First-principles data

According to WC, tetragonal Mn₃Ge (remark: not the ground state) has a net magnetic moment of 1.19 μB/atom. When it is measured, the saturation moment per atom is 0.23 μB (D0_22, 298 K, composition Mn3.4Ge).

At the HSE06 hybrid DFT level, Pb2CdS3 [Immm] shows a density of 7.043 g/cm³, a mean distance to the nearest neighbour of 2.801 Å, a lattice constant a of 4.056 Å, a lattice constant b of 5.891 Å, a lattice constant c of 12.30 Å and a mean distance from the Cd site to its 2 nearest neighbours of 2.726 Å.